DFT results

compound & symmetry & theory & result \\
\hline
CaPtZn3 & Cmcm & r2SCAN meta-GGA & ε$_{2}$ at 3 eV excluding the intraband (Drude) term 5.1; ε$_{2}$ at 5 eV excluding the intraband (Drude) term 4.8 \\
CaLaAu$_{2}$ & #225 & r2SCAN meta-GGA & ε$_{2}$ at 0.5 eV excluding the intraband (Drude) term 58; ε$_{2}$ at 0.75 eV excluding the intraband (Drude) term 37; ε$_{2}$ at 1 eV excluding the intraband (Drude) term 16; ε$_{2}$ at 1.25 eV excluding the intraband (Drude) term 11; ε$_{2}$ at 1.5 eV excluding the intraband (Drude) term 11; ε$_{2}$ at 2 eV excluding the intraband (Drude) term 8.1 \\
Sc$_{2}$RuSnC & #123 & r2SCAN meta-GGA & ε$_{2}$ at 3 eV excluding the intraband (Drude) term 15; ε$_{2}$ at 5 eV excluding the intraband (Drude) term 8.8 \\
BaScNi$_{4}$P$_{4}$ & #123 & r2SCAN meta-GGA & ε$_{2}$ at 0.5 eV excluding the intraband (Drude) term 47; ε$_{2}$ at 0.75 eV excluding the intraband (Drude) term 39; ε$_{2}$ at 1 eV excluding the intraband (Drude) term 25; ε$_{2}$ at 1.25 eV excluding the intraband (Drude) term 21; ε$_{2}$ at 1.5 eV excluding the intraband (Drude) term 12; ε$_{2}$ at 2 eV excluding the intraband (Drude) term 7.4 \\
YMgPd$_{4}$Ga$_{2}$ & #123 & r2SCAN meta-GGA & ε$_{2}$ at 0.5 eV excluding the intraband (Drude) term 62; ε$_{2}$ at 0.75 eV excluding the intraband (Drude) term 23; ε$_{2}$ at 1 eV excluding the intraband (Drude) term 9.7; ε$_{2}$ at 1.25 eV excluding the intraband (Drude) term 7.6; ε$_{2}$ at 1.5 eV excluding the intraband (Drude) term 9.2; ε$_{2}$ at 2 eV excluding the intraband (Drude) term 10 \\
BaNiIn & #11 & r²SCAN+rVV10 & ε$_{2}$ at 0.5 eV excluding the intraband (Drude) term 51; ε$_{2}$ at 0.75 eV excluding the intraband (Drude) term 39; ε$_{2}$ at 1 eV excluding the intraband (Drude) term 25; ε$_{2}$ at 1.25 eV excluding the intraband (Drude) term 19; ε$_{2}$ at 1.5 eV excluding the intraband (Drude) term 16; ε$_{2}$ at 2 eV excluding the intraband (Drude) term 14 \\
TaNbRh$_{2}$ & #123 & r2SCAN meta-GGA & ε$_{2}$ at 3 eV excluding the intraband (Drude) term 19; ε$_{2}$ at 5 eV excluding the intraband (Drude) term 13 \\
VMnAlC & #164 & r2SCAN meta-GGA & ε$_{2}$ at 3 eV excluding the intraband (Drude) term 16; ε$_{2}$ at 5 eV excluding the intraband (Drude) term 14 \\
Ni$_{5}$IrZn$_{6}$ & #65 & r2SCAN meta-GGA & ε$_{2}$ at 0.5 eV excluding the intraband (Drude) term 48; ε$_{2}$ at 0.75 eV excluding the intraband (Drude) term 32; ε$_{2}$ at 1 eV excluding the intraband (Drude) term 29; ε$_{2}$ at 1.25 eV excluding the intraband (Drude) term 26; ε$_{2}$ at 1.5 eV excluding the intraband (Drude) term 22; ε$_{2}$ at 2 eV excluding the intraband (Drude) term 17 \\
La$_{2}$Au$_{4}$Ga$_{3}$Si & #115 & r2SCAN meta-GGA & ε$_{2}$ at 0.5 eV excluding the intraband (Drude) term 74; ε$_{2}$ at 0.75 eV excluding the intraband (Drude) term 37; ε$_{2}$ at 1 eV excluding the intraband (Drude) term 26; ε$_{2}$ at 1.25 eV excluding the intraband (Drude) term 19; ε$_{2}$ at 1.5 eV excluding the intraband (Drude) term 17; ε$_{2}$ at 2 eV excluding the intraband (Drude) term 20 \\
Y$_{8}$S$_{7}$ & #225 & r2SCAN meta-GGA & ε$_{2}$ at 3 eV excluding the intraband (Drude) term 2.6; ε$_{2}$ at 5 eV excluding the intraband (Drude) term 2.7 \\
Ru2Si & Cm & r2SCAN meta-GGA & ε$_{2}$ at 0.5 eV excluding the intraband (Drude) term 80; ε$_{2}$ at 0.75 eV excluding the intraband (Drude) term 61; ε$_{2}$ at 1 eV excluding the intraband (Drude) term 46; ε$_{2}$ at 1.25 eV excluding the intraband (Drude) term 33; ε$_{2}$ at 1.5 eV excluding the intraband (Drude) term 33; ε$_{2}$ at 2 eV excluding the intraband (Drude) term 26 \\
Ba$_{2}$AuZn$_{3}$Sn$_{4}$ & #115 & r2SCAN meta-GGA & ε$_{2}$ at 3 eV excluding the intraband (Drude) term 15; ε$_{2}$ at 5 eV excluding the intraband (Drude) term 5.8 \\
Hf$_{3}$Ru$_{2}$Au & #123 & r2SCAN meta-GGA & ε$_{2}$ at 3 eV excluding the intraband (Drude) term 12; ε$_{2}$ at 5 eV excluding the intraband (Drude) term 12 \\
VOs & #221 & r2SCAN meta-GGA & ε$_{2}$ at 3 eV excluding the intraband (Drude) term 31; ε$_{2}$ at 5 eV excluding the intraband (Drude) term 12 \\
Ta$_{2}$Al$_{3}$ & #43 & r2SCAN meta-GGA & ε$_{2}$ at 3 eV excluding the intraband (Drude) term 18; ε$_{2}$ at 5 eV excluding the intraband (Drude) term 13 \\
ScMo$_{2}$ & #227 & r2SCAN meta-GGA & ε$_{2}$ at 0.5 eV excluding the intraband (Drude) term 99; ε$_{2}$ at 0.75 eV excluding the intraband (Drude) term 66; ε$_{2}$ at 1 eV excluding the intraband (Drude) term 36; ε$_{2}$ at 1.25 eV excluding the intraband (Drude) term 30; ε$_{2}$ at 1.5 eV excluding the intraband (Drude) term 35; ε$_{2}$ at 2 eV excluding the intraband (Drude) term 35 \\
Bi$_{5}$Se$_{5}$S$_{2}$ & #12 & r²SCAN+rVV10 & ε$_{2}$ at 3 eV excluding the intraband (Drude) term 24; ε$_{2}$ at 5 eV excluding the intraband (Drude) term 6.4 \\
Mo$_{2}$Rh$_{5}$Ir & #38 & r2SCAN meta-GGA & ε$_{2}$ at 3 eV excluding the intraband (Drude) term 37; ε$_{2}$ at 5 eV excluding the intraband (Drude) term 8.8 \\
CuZnAl & #62 & r2SCAN meta-GGA & ε$_{2}$ at 0.5 eV excluding the intraband (Drude) term 64; ε$_{2}$ at 0.75 eV excluding the intraband (Drude) term 34; ε$_{2}$ at 1 eV excluding the intraband (Drude) term 23; ε$_{2}$ at 1.25 eV excluding the intraband (Drude) term 19; ε$_{2}$ at 1.5 eV excluding the intraband (Drude) term 18; ε$_{2}$ at 2 eV excluding the intraband (Drude) term 15 \\
SrCu2AgSb2 & P-3m1 & r2SCAN meta-GGA & ε$_{2}$ at 0.5 eV excluding the intraband (Drude) term 51; ε$_{2}$ at 0.75 eV excluding the intraband (Drude) term 17; ε$_{2}$ at 1 eV excluding the intraband (Drude) term 8.4; ε$_{2}$ at 1.25 eV excluding the intraband (Drude) term 5.6; ε$_{2}$ at 1.5 eV excluding the intraband (Drude) term 8.9; ε$_{2}$ at 2 eV excluding the intraband (Drude) term 8.3 \\
ErOsB$_{2}$ & #62 & r2SCAN meta-GGA & ε$_{2}$ at 0.5 eV excluding the intraband (Drude) term 58; ε$_{2}$ at 0.75 eV excluding the intraband (Drude) term 27; ε$_{2}$ at 1 eV excluding the intraband (Drude) term 17; ε$_{2}$ at 1.25 eV excluding the intraband (Drude) term 15; ε$_{2}$ at 1.5 eV excluding the intraband (Drude) term 21; ε$_{2}$ at 2 eV excluding the intraband (Drude) term 20 \\
NiRu$_{3}$As$_{6}$P$_{2}$ & #10 & r2SCAN meta-GGA & ε$_{2}$ at 0.5 eV excluding the intraband (Drude) term 13; ε$_{2}$ at 0.75 eV excluding the intraband (Drude) term 12; ε$_{2}$ at 1 eV excluding the intraband (Drude) term 7.5; ε$_{2}$ at 1.25 eV excluding the intraband (Drude) term 7.8; ε$_{2}$ at 1.5 eV excluding the intraband (Drude) term 10; ε$_{2}$ at 2 eV excluding the intraband (Drude) term 13 \\
Y$_{7}$Rh$_{2}$Se$_{2}$ & #44 & r2SCAN meta-GGA & ε$_{2}$ at 0.5 eV excluding the intraband (Drude) term 49; ε$_{2}$ at 0.75 eV excluding the intraband (Drude) term 39; ε$_{2}$ at 1 eV excluding the intraband (Drude) term 32; ε$_{2}$ at 1.25 eV excluding the intraband (Drude) term 25; ε$_{2}$ at 1.5 eV excluding the intraband (Drude) term 18; ε$_{2}$ at 2 eV excluding the intraband (Drude) term 11 \\
Au$_{5}$Sn$_{4}$Sb & #166 & r2SCAN meta-GGA & ε$_{2}$ at 3 eV excluding the intraband (Drude) term 6.2; ε$_{2}$ at 5 eV excluding the intraband (Drude) term 3.0 \\
La$_{2}$CuAg$_{3}$Sn$_{4}$ & #115 & r2SCAN meta-GGA & ε$_{2}$ at 3 eV excluding the intraband (Drude) term 13; ε$_{2}$ at 5 eV excluding the intraband (Drude) term 6.4 \\
YZnGe & P-6m2 & r2SCAN meta-GGA & ε$_{2}$ at 0.5 eV excluding the intraband (Drude) term 0.02; ε$_{2}$ at 0.75 eV excluding the intraband (Drude) term 1.4; ε$_{2}$ at 1 eV excluding the intraband (Drude) term 4.5; ε$_{2}$ at 1.25 eV excluding the intraband (Drude) term 11; ε$_{2}$ at 1.5 eV excluding the intraband (Drude) term 13; ε$_{2}$ at 2 eV excluding the intraband (Drude) term 18 \\
Ca$_{3}$IrGa$_{3}$ & #12 & r2SCAN meta-GGA & ε$_{2}$ at 0.5 eV excluding the intraband (Drude) term 46; ε$_{2}$ at 0.75 eV excluding the intraband (Drude) term 30; ε$_{2}$ at 1 eV excluding the intraband (Drude) term 21; ε$_{2}$ at 1.25 eV excluding the intraband (Drude) term 21; ε$_{2}$ at 1.5 eV excluding the intraband (Drude) term 21; ε$_{2}$ at 2 eV excluding the intraband (Drude) term 14 \\
Sr$_{3}$Ir$_{4}$Ga$_{2}$ & #12 & r2SCAN meta-GGA & ε$_{2}$ at 3 eV excluding the intraband (Drude) term 12; ε$_{2}$ at 5 eV excluding the intraband (Drude) term 5.5 \\
Y$_{6}$Si$_{2}$SbSe$_{3}$ & #12 & r²SCAN+rVV10 & ε$_{2}$ at 0.5 eV excluding the intraband (Drude) term 0.68; ε$_{2}$ at 0.75 eV excluding the intraband (Drude) term 1.0; ε$_{2}$ at 1 eV excluding the intraband (Drude) term 4.1; ε$_{2}$ at 1.25 eV excluding the intraband (Drude) term 8.5; ε$_{2}$ at 1.5 eV excluding the intraband (Drude) term 11; ε$_{2}$ at 2 eV excluding the intraband (Drude) term 9.6 \\
Sr$_{3}$Sn$_{5}$ & #63 & r2SCAN meta-GGA & ε$_{2}$ at 3 eV excluding the intraband (Drude) term 13; ε$_{2}$ at 5 eV excluding the intraband (Drude) term 6.1 \\
BaCoZnP & #129 & r²SCAN+rVV10 & ε$_{2}$ at 3 eV excluding the intraband (Drude) term 6.0; ε$_{2}$ at 5 eV excluding the intraband (Drude) term 5.1 \\